Within scalar-relativistic Hartree-Fock, an isolated Te⁰–Os⁰ atom pair (most stable electronic state found, E = 0 for the dissociated atoms) (remark: not checked against measurements) is found to have an interatomic potential energy U(r) at r = 0.4 Å of 8526.8 eV, an interatomic potential energy U(r) at r = 0.45 Å of 5921.6 eV, an interatomic potential energy U(r) at r = 0.5 Å of 4252.9 eV, an interatomic potential energy U(r) at r = 0.6 Å of 2356.7 eV, an interatomic potential energy U(r) at r = 0.7 Å of 1359.5 eV and an interatomic potential energy U(r) at r = 0.8 Å of 807.8 eV. A C atom (in C3H5O; bonded to O and C, and to Co of the surface) of reacted EtCOOH (split into C3H5O (on Co and Si) and OH (on Si)) on bare CoSi2(111), ending in a Si-Co-Si trilayer (coverage 0.91 per nm²) was studied in PBEsol ΔSCF on r2SCAN+rVV10 geometries (remark: not checked against measurements; other products may be lower), where its C 1s XPS chemical shift from C bound to 2 O and one C in gas-phase CH3CH2COOH, with the work function of the surface before adsorption added equals -4.48 eV. The reaction O-H* + Hf(OiPr)4 → O-Hf(OiPr)3* + iPrOH (Hf(OiPr)4 = tetraisopropoxohafnium) at a full inhibitor layer of (dimethylamino)trimethylsilane (bound by SiMe3(NMe2) + H* → SiC3H9* + C2H7N; 2.8 per nm²), less one molecule per cell, on a-SiO2 slab with 4.1 surface OH per nm² (slab cell with a surface area of 1.45 nm²) was studied in HSE06-D3(BJ)//r2SCAN+rVV10 (remark: not checked against measurements; one patch of a glass that a learned potential made; the slab has a lower form), where its reaction energy before product desorption, relative to the separated reactants equals -1.42 eV and its reaction energy from the separated reactants to the separated products equals -0.46 eV. An O atom (bonded to 3 Ga; to 4 Ga without the defect; 3.29 Å from the defect) at an O vacancy (charge +2; the missing O was bonded to 1 Ga and 2 Zn; nearest metals Ga at 1.8 Å, Zn at 2.1 Å, Zn at 2.2 Å, Ga at 3.2 Å and Zn at 3.5 Å) in amorphous ternary oxide containing gallium and zinc in a mole ratio of 1 to 1 was studied in r2SCAN (remark: not checked against measurements; a learned potential made the glass; without the cell's charged background, about 0.2 eV higher per unit of positive charge; with the core hole its sign may differ), where its ΔEB(O 1s, initial state) with respect to the pristine-film O average equals 0.27 eV and its ΔEB(O 1s, initial state) with respect to the same site in the defect-free cell equals -0.24 eV. gaseous BH2(OMe)⁺ (doublet, cation of: methoxyborane) was studied in ωB97X-D3(BJ), where its zero-point energy equals 1.557 eV, its harmonic wavenumber of the lowest-frequency vibration equals 34 cm⁻¹ and its maximum harmonic wavenumber ν̃_max equals 3226 cm⁻¹. Within optB88-vdW//rev-vdW-DF2, an atomic F adlayer on N-terminated ε-TaN(10-11) (lateral cell area: 1.12 nm²) (remark: not checked against measurements; the surface itself rearranges) is found to have an average formation energy per adsorbate at a coverage of 14.3 nm⁻², relative to gas-phase F2 of -4.13 eV. Within LAK on r2SCAN geometries, an O atom (bonded to 1 In and 2 Zn; to 2 In and 2 Zn without the defect; 2.49 Å from the defect) at an O vacancy holding one H (charge -1; as H on metal; the missing O was bonded to 1 Ga and 2 Zn; nearest metals Ga at 1.9 Å, Zn at 2.0 Å, Zn at 2.5 Å, Zn at 3.5 Å and Zn at 3.6 Å) in amorphous In-Ga-Zn oxide (In:Ga:Zn = 1:1:4) (remark: such values missed their lab check; a learned potential made the glass; metals trap two of the electrons, and in HSE06 such forms are almost never as stable as charge +1; includes a lasting rearrangement of the glass) is found to have a C_Q (e²qQ/h) of ¹⁷O of 4.41 MHz. A substitutional Fe impurity at the Si site in 3C-silicon carbide (neutral defects, 1 × 10²⁰ cm⁻³, 300 K, RTA) was studied in PBEsol (partly with r2SCAN force constants) + T-matrix and Boltzmann transport (remark: the same calculation in r2SCAN missed its lab check; may not be converged in the phonon mesh; from a small supercell, whose images affect the defect strongly), where its cut-off frequency below which phonon modes account for 50% of the lattice heat conduction equals 3.4 THz and its phonon mean free path (MFP) at which cumulative κ reaches 50% of the total equals 940 nm. Within PBE0-D3(BJ)//ωB97X-D3(BJ), dissociative electron capture by gaseous RhH(CO)2 to give Rh(CO)2 + H⁻ (remark: not checked against measurements) is found to have a 0 K thermochemical threshold energy of 2.20 eV. solid Co(hmds)(tmeda)(C4H14NSi2) (C4H14NSi2 has SMILES C[SiH](C)[N-][SiH](C)C) (molecular solid, SG P21, 2 f.u./primitive cell) was studied in rev-vdW-DF2, where its average Co–N bond length equals 2.064 Å, its minimum intermolecular Si–H distance equals 3.07 Å, its minimum intermolecular C–H distance equals 2.75 Å and its shortest intermolecular d(H···H) equals 2.21 Å. the reaction Co(acac)3(g) + 1/3 Si3H8(g) → CoSi(s) + 9/4 CH3CHCHC(CH3)O(g) + 15/4 CO(g) + 17/6 H2(g) (acac: acetylacetonate) was studied in optB88-vdW//rev-vdW-DF2 (remark: this method missed its lab check, putting depositions too far uphill), where its electronic contribution to the reaction energy equals 5.28 eV, its thermodynamic driving force as ΔG of reaction at 200 °C, each gas at 1 bar equals -1.00 eV, its thermodynamic driving force as ΔG of reaction at 300 °C, each gas at 1 bar equals -2.14 eV and its thermodynamic driving force as ΔG of reaction at 400 °C, each gas at 1 bar equals -3.28 eV. the MoCl(CO)2⁻ + CO channel of dissociative attachment to MoCl(CO)3 in the gas phase was studied in ωB97M-V//ωB97X-D3(BJ) (remark: not checked against measurements), where its 0 K thermochemical threshold energy equals -0.60 eV. Cr on In's site in bixbyite In2O3 [Ia-3] (on the In site with 6 O neighbours at a mean 2.18 Å, net spin 2 μB at charge +1 and 3 μB at charge 0, in a metastable form at charge +1) was studied in DD-r2SCAN (remark: the host also self-traps holes; from an extrapolated curve; such barriers missed their lab check, and real ones can be far lower), where its classical activation energy for hole capture at charge 0, from the CC diagram equals 0.02 eV. Within HSE06, Nb on Ga's site in β-Ga2O3 [C2/m] (in its lowest form at each charge) (remark: not checked against measurements) is found to have a relaxation volume in charge state +2 with the Fermi level at the valence band maximum of 5.8 Å³, a relaxation volume for q = +2, EF at the CBM of 20.6 Å³, a slope of defect formation energy vs. (001) biaxial tensile strain, charge state +2, Fermi level at VBM of -78 meV/% and a formation energy strain slope, uniaxial tension ∥ [100], q = +2, EF − E_VBM = 0 of 5 meV/%. bcc Mo Σ3 (111)[1-10] symmetric tilt grain boundary containing H solute (one impurity atom per 0.69 nm²) was studied in RPBE (remark: the same calculation in r2SCAN missed its lab check), where its segregation energy at the most stable site, relative to an interstitial site in bulk Mo (negative = favorable segregation) equals -0.88 eV. Within a collision-limit estimate on ωB97M-V//PBE0-D3(BJ), the gas-phase reaction TaCl3(OH)2 → TaCl3(OH) + OH (remark: not checked against measurements) is found to have a log10 of an upper bound on the high-pressure rate constant in s⁻¹ at 200 °C of -28.7, a log10 of an upper bound on the high-pressure rate constant in s⁻¹ at 300 °C of -20.5 and a log10 of an upper bound on the high-pressure rate constant in s⁻¹ at 400 °C of -14.7.